1. Ruddlesden-Popper Sr2TiO4 with 1 Zr for Ti in 4 formula units, stress-free, space group P4/m, the ideal Ruddlesden-Popper cell's axes a ≤ b, single domain at 0 K and fixed strain: r2SCAN+rVV10 with PBEsol's Born charges and ε∞ (remark: this method missed its lab check) mean static permittivity 64.8, static permittivity along a 87.9, static permittivity along b 87.9, static permittivity along c 18.6
2. periodic anatase TiO<sub>2</sub>/SiO<sub>2</sub> (001) heterostructure, 1 and 1 cation planes in turn, stress-free, space group I-4m2, the ideal anatase cell's axes a ≤ b, single domain at 0 K and fixed strain: PBEsol (remark: the same calculation in r2SCAN+rVV10 missed its lab check) mean static permittivity 14.6, static permittivity normal to the layers 11.9, static permittivity along a 15.9, static permittivity along b 15.9, static permittivity along c 11.9
3. tetragonal (P42/nmc) HfO<sub>2</sub> doped with 12.5 at.% Ti (cation basis), coherent with the (111) plane of the polar phase at -2% biaxial strain, in its own most stable orientation, one SQS supercell (Hf<sub>28</sub>Ti<sub>4</sub>O<sub>64</sub>): PBEsol (remark: the same calculation in r2SCAN+rVV10 missed its lab check; the tetragonal cell is distorted, and is tetragonal only on average; linear only in small fields; functionals disagree widely) mean static permittivity (at fixed strain) 69.9, static permittivity normal to the film (at fixed strain, with its fourfold axis at about 55° to the film's normal) 108.3, lowest principal static permittivity (at fixed strain) 20.0, middle principal static permittivity (at fixed strain) 50.1, highest principal static permittivity (at fixed strain) 139.6
4. rutile-type TiO<sub>2</sub> with 2 substitutional Al on the Ti sublattice and 2 interstitial H per 8-formula-unit cell, lowest in energy of the configurations sampled, zero-stress P1 structure, undistorted rutile axes a ≤ b, monodomain at 0 K with strain held fixed: LDA (remark: the same calculation in r2SCAN+rVV10 missed its lab check; undoped rutile TiO2 comes out much too soft) mean static permittivity 57.5, static permittivity along a 42.7, static permittivity along b 54.0, static permittivity along c 75.8
5. polar orthorhombic ZrO<sub>2</sub> (space group 29) with cation-site Gd at 6.25% and compensating O vacancies on 1.56% of the O sublattice, (111) thin film under +1% biaxial strain, one quasirandom Zr<sub>30</sub>Gd<sub>2</sub>O<sub>63</sub> supercell: LDA (remark: not checked against measurements) mean static permittivity (at fixed strain) 29.6, static permittivity normal to the film (at fixed strain) 29.1, mean optical permittivity 5.41, static permittivity along the long axis a (at fixed strain) 22.1, static permittivity along b (at fixed strain) 28.4, static permittivity along the polar axis c (at fixed strain) 38.3
6. monoclinic (P21/c) Hf0.5Zr0.5O2, clamped to the polar phase's (101) plane at -2% biaxial strain, in its own lowest orientation, one quasi-random Hf16Zr16O64 cell: PBEsol (remark: not checked against measurements; the monoclinic phase is strongly distorted) mean static permittivity (at fixed strain) 28.3, static permittivity normal to the film (at fixed strain, with its long axis at about 45° to the film's normal, its twofold axis in the film's plane and the normal within its acute angle) 23.3, mean optical permittivity 5.12, lowest principal static permittivity (at fixed strain) 17.3, middle principal static permittivity (at fixed strain) 24.3, highest principal static permittivity (at fixed strain) 43.4
7. tetragonal (P42/nmc) HfO<sub>2</sub> co-doped with 3.12 at.% Al and 3.12 at.% Ta (cation basis), cell and ions relaxed to zero stress, single Hf<sub>30</sub>AlTaO<sub>64</sub> SQS cell: LDA (remark: the same calculation in r2SCAN+rVV10 missed its lab check; the cell is held, and may deform if free; functionals disagree widely) mean static permittivity (at fixed strain) 59.4, lowest principal static permittivity (at fixed strain) 18.7, middle principal static permittivity (at fixed strain) 73.8, highest principal static permittivity (at fixed strain) 85.8
8. anatase TiO2 with 1 Zn for Ti and 2 Sb for Ti in 8 formula units, lowest arrangement found, stress-free, space group P2, the ideal anatase cell's axes a ≤ b, single domain at 0 K and fixed strain: r2SCAN+rVV10 with PBEsol's Born charges and ε∞ (remark: this method missed its lab check) mean static permittivity 26.3, static permittivity along a 30.4, static permittivity along b 30.4, static permittivity along c 18.2
9. monoclinic (P21/c) Hf0.5Zr0.5O2 with Sc on 6.25% of the cation sites and compensating vacancies on 1.56% of the O sites, clamped to the polar phase's (001) plane at +1% biaxial strain, in its own lowest orientation, one quasi-random Hf15Zr15Sc2O63 cell: r2SCAN+rVV10 (remark: not checked against measurements) mean static permittivity (at fixed strain) 18.8, static permittivity normal to the film (at fixed strain, with its long axis along the film's normal and its twofold axis in the film's plane) 15.8, mean optical permittivity 4.71, lowest principal static permittivity (at fixed strain) 15.5, middle principal static permittivity (at fixed strain) 20.3, highest principal static permittivity (at fixed strain) 20.6
10. Gd-substituted m-phase HfO<sub>2</sub> (P21/c) with a Gd cation fraction of 6.25% and a compensating O-vacancy fraction of 1.56%, cell and ions relaxed to zero stress, single Hf<sub>30</sub>Gd<sub>2</sub>O<sub>63</sub> SQS cell: HSE06 mean static permittivity (at fixed strain) 16.9, lowest principal static permittivity (at fixed strain) 14.6, middle principal static permittivity (at fixed strain) 17.3, highest principal static permittivity (at fixed strain) 18.9
11. polar orthorhombic (Pca21) HfO<sub>2</sub> with Si on 6.25% of the cation sites, (001) thin film under 0% biaxial strain, one quasirandom Hf<sub>30</sub>Si<sub>2</sub>O<sub>64</sub> supercell: LDA (remark: not checked against measurements) mean static permittivity (at fixed strain) 23.5, static permittivity normal to the film (at fixed strain) 25.5, mean optical permittivity 5.06, static permittivity along the long axis a (at fixed strain) 18.8, static permittivity along b (at fixed strain) 26.4, static permittivity along the polar axis c (at fixed strain) 25.5
12. polar orthorhombic Hf<sub>0.5</sub>Zr<sub>0.5</sub>O<sub>2</sub> (space group 29) with cation-site Mg at 3.12% and compensating O vacancies on 1.56% of the O sublattice, (111) thin film under +1% biaxial strain, one quasirandom Zr<sub>16</sub>Hf<sub>15</sub>MgO<sub>63</sub> supercell: r2SCAN+rVV10 (remark: not checked against measurements) mean static permittivity (at fixed strain) 24.0, static permittivity normal to the film (at fixed strain) 23.5, mean optical permittivity 4.82, static permittivity along the long axis a (at fixed strain) 20.4, static permittivity along b (at fixed strain) 25.6, static permittivity along the polar axis c (at fixed strain) 25.9
13. Dy-substituted m-phase HfO<sub>2</sub> (P21/c) with a Dy cation fraction of 18.8% and a compensating O-vacancy fraction of 4.69%, cell and ions relaxed to zero stress, single Hf<sub>26</sub>Dy<sub>6</sub>O<sub>61</sub> SQS cell: LDA mean static permittivity (at fixed strain) 16.8, lowest principal static permittivity (at fixed strain) 14.9, middle principal static permittivity (at fixed strain) 17.2, highest principal static permittivity (at fixed strain) 18.3
14. P42/nmc-phase HfO<sub>2</sub> whose cation sites are 6.25% Mn and whose O sites are 3.12% vacant, the vacancies compensating the dopant, cell and ions relaxed to zero stress, single Hf<sub>30</sub>Mn<sub>2</sub>O<sub>62</sub> SQS cell: PBEsol (remark: the same calculation in r2SCAN+rVV10 missed its lab check; the tetragonal cell is distorted, and is tetragonal only on average) mean static permittivity (at fixed strain) 29.5, lowest principal static permittivity (at fixed strain) 24.4, middle principal static permittivity (at fixed strain) 28.5, highest principal static permittivity (at fixed strain) 35.5
15. polar orthorhombic (Pca21) Hf0.5Zr0.5O2 with La on 12.5% of the cation sites and compensating vacancies on 3.12% of the O sites, stress-free, one quasi-random Hf14Zr14La4O62 cell: HSE06 (remark: the polar phase is strongly distorted) mean static permittivity (at fixed strain) 26.1, static permittivity along the long axis a (at fixed strain) 22.6, static permittivity along b (at fixed strain) 25.8, static permittivity along the polar axis c (at fixed strain) 29.8
16. P42/nmc-phase ZrO<sub>2</sub> whose cation sites are 9.38% Be and whose O sites are 4.69% vacant, the vacancies compensating the dopant, cell and ions relaxed to zero stress, single Zr<sub>29</sub>Be<sub>3</sub>O<sub>61</sub> SQS cell: PBEsol (remark: the same calculation in r2SCAN+rVV10 missed its lab check; the tetragonal cell is distorted, and is tetragonal only on average) mean static permittivity (at fixed strain) 27.1, lowest principal static permittivity (at fixed strain) 26.0, middle principal static permittivity (at fixed strain) 27.0, highest principal static permittivity (at fixed strain) 28.2
17. Pb-substituted m-phase HfO<sub>2</sub> (P21/c) with a Pb cation fraction of 3.12% and a compensating O-vacancy fraction of 1.56%, cell and ions relaxed to zero stress, single Hf<sub>31</sub>PbO<sub>63</sub> SQS cell: PBEsol mean static permittivity (at fixed strain) 18.9, lowest principal static permittivity (at fixed strain) 15.7, middle principal static permittivity (at fixed strain) 19.8, highest principal static permittivity (at fixed strain) 21.1
18. Y-substituted m-phase Hf<sub>0.5</sub>Zr<sub>0.5</sub>O<sub>2</sub> (P21/c) with an Y cation fraction of 12.5% and a compensating O-vacancy fraction of 3.12%, coherent with the (001) plane of the polar phase at -2% biaxial strain, in its own most stable orientation, one SQS supercell (Hf<sub>14</sub>Zr<sub>14</sub>Y<sub>4</sub>O<sub>62</sub>): r2SCAN+rVV10 (remark: not checked against measurements) mean static permittivity (at fixed strain) 17.4, static permittivity normal to the film (at fixed strain, with its long axis along the film's normal and its twofold axis in the film's plane) 15.5, mean optical permittivity 4.61, lowest principal static permittivity (at fixed strain) 15.3, middle principal static permittivity (at fixed strain) 17.9, highest principal static permittivity (at fixed strain) 18.9
19. Sr-site-substituted SrZrO<sub>3</sub> in the perovskite structure (2 Ba per 8 f.u.), monodomain at 0 K and constant strain, one unstressed quasi-random configuration, SG P21/m, pseudocubic lattice parameters a ≤ b ≤ c: PBEsol (remark: the same calculation in r2SCAN+rVV10 missed its lab check) mean static permittivity 41.4, static permittivity along a 42.8, static permittivity along b 44.0, static permittivity along c 37.3
20. perovskite CaTiO<sub>3</sub> with 2 Y substituting for Ca and 1 Ca vacancy per 8 formula units, lowest-energy configuration found, zero stress, space group Pm, pseudocubic axes a ≤ b ≤ c, single-domain response at 0 K and constant strain: PBEsol (remark: the same calculation in r2SCAN+rVV10 missed its lab check; the perovskite cell's tilts and polarity may come from its cation order; the cell is polar, so this may be a frozen ferroelectric's response; r2SCAN+rVV10 overestimates undoped CaTiO3's permittivity) mean static permittivity 115, static permittivity along a 188, static permittivity along b 97.3, static permittivity along c 60.6
21. monoclinic Hf<sub>0.5</sub>Zr<sub>0.5</sub>O<sub>2</sub> of space group P21/c doped with Y (6.25% of cation sites) and Ga (6.25% of cation sites), compensated by vacancies on 3.12% of O sites, cell and ions relaxed to zero stress, single Hf<sub>14</sub>Zr<sub>14</sub>Y<sub>2</sub>Ga<sub>2</sub>O<sub>62</sub> SQS cell: r2SCAN+rVV10 mean static permittivity (at fixed strain) 19.0, lowest principal static permittivity (at fixed strain) 15.9, middle principal static permittivity (at fixed strain) 20.4, highest principal static permittivity (at fixed strain) 20.8
22. a (100) superlattice of rutile TiO2 and HfO2, 1 and 3 cation planes in turn, stress-free, space group P2, the ideal rutile cell's axes, single domain at 0 K and fixed strain: r2SCAN+rVV10 with PBEsol's Born charges and ε∞ (remark: this method missed its lab check; undoped rutile TiO2 comes out much too soft) mean static permittivity 27.6, static permittivity normal to the layers 27.9, static permittivity along a 27.9, static permittivity along b 28.8, static permittivity along c 26.0
23. tetragonal (P42/nmc) Hf<sub>0.25</sub>Zr<sub>0.75</sub>O<sub>2</sub> doped with 6.25 at.% Ge (cation basis), cell and ions relaxed to zero stress, single Zr<sub>23</sub>Hf<sub>7</sub>Ge<sub>2</sub>O<sub>64</sub> SQS cell: LDA (remark: the same calculation in r2SCAN+rVV10 missed its lab check; the cell is held, and may deform if free) mean static permittivity (at fixed strain) 35.0, lowest principal static permittivity (at fixed strain) 21.9, middle principal static permittivity (at fixed strain) 39.7, highest principal static permittivity (at fixed strain) 43.5
24. monoclinic ZrO<sub>2</sub> of space group P21/c doped with La (12.5% of cation sites) and Ce (6.25% of cation sites), compensated by vacancies on 3.12% of O sites, cell and ions relaxed to zero stress, single Zr<sub>26</sub>La<sub>4</sub>Ce<sub>2</sub>O<sub>62</sub> SQS cell: PBEsol mean static permittivity (at fixed strain) 22.8, lowest principal static permittivity (at fixed strain) 19.9, middle principal static permittivity (at fixed strain) 23.2, highest principal static permittivity (at fixed strain) 25.4
25. polar orthorhombic ZrO<sub>2</sub> (space group 29) with cation-site Sb at 6.25% and compensating O vacancies on 1.56% of the O sublattice, cell and ions relaxed to zero stress, single Zr<sub>30</sub>Sb<sub>2</sub>O<sub>63</sub> SQS cell: LDA mean static permittivity (at fixed strain) 25.5, static permittivity along the long axis a (at fixed strain) 22.7, static permittivity along b (at fixed strain) 27.3, static permittivity along the polar axis c (at fixed strain) 26.7
26. rutile-structured TiO<sub>2</sub>, (111) film at +0.5% biaxial strain, space group C2, the ideal rutile cell's axes a ≤ b, single domain at 0 K and fixed strain: PBEsol (remark: the same calculation in r2SCAN+rVV10 missed its lab check; its symmetry isn't settled; undoped rutile TiO2 comes out much too soft) mean static permittivity 435, static permittivity normal to the film 476, static permittivity along a 246, static permittivity along b 246, static permittivity along c 810
27. monoclinic HfO<sub>2</sub> of space group P21/c doped with La (3.12% of cation sites) and Gd (3.12% of cation sites), compensated by vacancies on 1.56% of O sites, cell and ions relaxed to zero stress, single Hf<sub>30</sub>LaGdO<sub>63</sub> SQS cell: HSE06 mean static permittivity (at fixed strain) 17.6, lowest principal static permittivity (at fixed strain) 15.1, middle principal static permittivity (at fixed strain) 18.3, highest principal static permittivity (at fixed strain) 19.3
28. tetragonal (P42/nmc) Hf<sub>0.5</sub>Zr<sub>0.5</sub>O<sub>2</sub> doped with 6.25 at.% Ti (cation basis), coherent with the (111) plane of the polar phase at +3% biaxial strain, in its own most stable orientation, one SQS supercell (Hf<sub>15</sub>Zr<sub>15</sub>Ti<sub>2</sub>O<sub>64</sub>): LDA (remark: the same calculation in r2SCAN+rVV10 missed its lab check; the tetragonal cell is distorted, and is tetragonal only on average) mean static permittivity (at fixed strain) 44.8, static permittivity normal to the film (at fixed strain, with its fourfold axis at about 55° to the film's normal) 26.2, lowest principal static permittivity (at fixed strain) 19.8, middle principal static permittivity (at fixed strain) 30.9, highest principal static permittivity (at fixed strain) 83.7
29. Ti-site-substituted BaTiO<sub>3</sub> in the perovskite structure (4 Zr per 8 f.u.), one quasi-random cell, stress-free, space group Cc, pseudocubic axes a ≤ b ≤ c, single domain at 0 K and fixed strain: PBEsol (remark: the same calculation in r2SCAN+rVV10 missed its lab check; the cell is polar, so this may be a frozen ferroelectric's response) mean static permittivity 85.1, static permittivity along a 76.9, static permittivity along b 89.2, static permittivity along c 89.2
30. Mn-substituted m-phase HfO<sub>2</sub> (P21/c) with a Mn cation fraction of 3.12% and a compensating O-vacancy fraction of 1.56%, cell and ions relaxed to zero stress, single Hf<sub>31</sub>MnO<sub>63</sub> SQS cell: LDA mean static permittivity (at fixed strain) 17.3, lowest principal static permittivity (at fixed strain) 14.4, middle principal static permittivity (at fixed strain) 18.0, highest principal static permittivity (at fixed strain) 19.5
31. rutile-type TiO<sub>2</sub> with 1 substitutional Al on the Ti sublattice and 1 interstitial H per 8-formula-unit cell, most stable arrangement found, (001)-oriented film, -2% in-plane biaxial strain, P1 symmetry, axes of the ideal rutile cell, a ≤ b, monodomain, clamped-cell response at 0 K: LDA (remark: the same calculation in r2SCAN+rVV10 missed its lab check; undoped rutile TiO2 comes out much too soft) mean static permittivity 90.1, static permittivity normal to the film 101, static permittivity along a 71.0, static permittivity along b 98.2, static permittivity along c 101
32. m-phase HfO<sub>2</sub> with P21/c symmetry, epitaxially strained to the (011) plane of the polar phase at +2% biaxial strain, in its own lowest-energy orientation: r2SCAN (remark: not checked against measurements) mean static permittivity (at fixed strain) 19.5, static permittivity normal to the film (at fixed strain, with its long axis at about 45° to the film's normal, its twofold axis in the film's plane and the normal within its obtuse angle) 21.0, mean optical permittivity 4.75, lowest principal static permittivity (at fixed strain) 16.7, middle principal static permittivity (at fixed strain) 20.5, highest principal static permittivity (at fixed strain) 21.2